Q: What does a learned potential, in random cells that it relaxed and DFT didn't give for the copper nickel oxide CuNiO₂ (#141) (pair: Cu Ni)?
A: The ordering energy E_ord calculated with an ML potential is 39 meV atom⁻¹.